DFT results

Task: estimate the RPBE//r2SCAN+rVV10 result for the etch step (*O)Si(CH3)3 + HF(g) + HF(g) → *OH + HF(g) + SiF(CH3)3(g) (HF breaking the last Si-O back bond, with a second HF as the proton's relay) on α-cristobalite SiO<sub>2</sub>(101) with 2.4 -OSi(CH3)3 nm⁻² and 2.4 OH nm⁻² (1.63 nm² cell) (remark: not checked against measurements).
Answer: co-adsorption energy of both molecules before reaction (negative if bound) -0.38 eV, reaction energy (from the separated reactants to the separated products) -1.60 eV, reaction energy (from the separated reactants to the adsorbed products, before desorption) -1.55 eV and desorption energy of both gaseous products -0.05 eV